{"formula": "orthorhombic Ge2N2O", "sg": "#36", "case": "(010) face, 11.6 Å film", "xc": "LDA", "remark": "doubtful: it includes the strain energy of another functional's geometry", "E_surf [J/m2]": 1.8}